Calculated properties

r2SCAN shifted to the HSE06 gap+SOC gives TlPbGaS3 [Cmcm] a refractive index at 589 nm (along a) of 3.47, a refractive index at 589 nm (along b) of 3.32 and a refractive index at 589 nm (along c) of 3.44. r2SCAN shifted to the HSE06 gap gives LiLa2AgO2Se2 [P-4m2] a refractive index at 589 nm (across c) of 2.57 and a refractive index at 589 nm (along c) of 2.51. r2SCAN+rVV10 shifted to the HSE06 gap gives CmTe2O5Br [I4/mmm] a refractive index at 589 nm (across c) of 2.59 and a refractive index at 589 nm (along c) of 2.37. r2SCAN+rVV10 shifted to the HSE06 gap gives C5H18Cl3N5O3RuS [P21] a refractive index at 589 nm (along b) of 1.69, a refractive index at 589 nm (at 31° from a) of 1.71 and a refractive index at 589 nm (at 29° from c) of 2.00. r2SCAN shifted to the HSE06 gap gives MnPaSe3 [Cmcm] a refractive index at 589 nm (along a) of 2.42, a refractive index at 589 nm (along b) of 3.31 and a refractive index at 589 nm (along c) of 3.73. r2SCAN+rVV10 shifted to the HSE06 gap predicts that 3R-MoSeS has a refractive index at 589 nm (across c) of 4.97 and a refractive index at 589 nm (along c) of 3.33. r2SCAN+rVV10 shifted to the HSE06 gap gives KBaPS4 [Pnma] a refractive index at 589 nm (along a) of 2.09, a refractive index at 589 nm (along b) of 2.12 and a refractive index at 589 nm (along c) of 2.11. r2SCAN+U shifted to the HSE06 gap predicts that Cs3K2VF9 [C2/m] has a refractive index at 589 nm (at 13° from a) of 1.50, a refractive index at 589 nm (along b) of 1.51 and a refractive index at 589 nm (at 14° from c) of 1.51. r2SCAN+U shifted to the HSE06 gap predicts that La4Co3FeO12 [P-1] has a refractive index at 589 nm (at 12° from a) of 2.48, a refractive index at 589 nm (at 5° from b) of 2.52 and a refractive index at 589 nm (at 12° from c) of 2.62. r2SCAN shifted to the HSE06 gap predicts that SrRuTaO6 [P312] has a refractive index at 589 nm (across c) of 2.34 and a refractive index at 589 nm (along c) of 2.09. r2SCAN shifted to the HSE06 gap gives Rb2Co2PtS4 [Fmmm] a refractive index at 589 nm (along a) of 2.79, a refractive index at 589 nm (along b) of 2.86 and a refractive index at 589 nm (along c) of 2.53. r2SCAN+rVV10 shifted to the HSE06 gap gives Tl2GeCl2F4 [C2/m] a refractive index at 589 nm (at 18° from c) of 1.90, a refractive index at 589 nm (along b) of 1.91 and a refractive index at 589 nm (at 13° from a) of 1.92. r2SCAN+rVV10 shifted to the HSE06 gap predicts that RbTlSe [P21/m] has a refractive index at 589 nm (at 37° from c) of 2.62, a refractive index at 589 nm (along b) of 2.71 and a refractive index at 589 nm (at 13° from a) of 2.78. r2SCAN shifted to the HSE06 gap+SOC predicts that At2Br [C2] has a refractive index at 589 nm (perpendicular to the bc plane) of 2.31, a refractive index at 589 nm (along b) of 3.33 and a refractive index at 589 nm (along c) of 4.69. r2SCAN+rVV10 shifted to the HSE06 gap gives Sr3P4 [Fdd2] a refractive index at 589 nm (along a) of 3.95, a refractive index at 589 nm (along b) of 3.27 and a refractive index at 589 nm (along c) of 3.27. r2SCAN shifted to the HSE06 gap predicts that Ag5SiO4 [Pnnm] has a refractive index at 589 nm (along a) of 3.41, a refractive index at 589 nm (along b) of 2.85 and a refractive index at 589 nm (along c) of 2.83.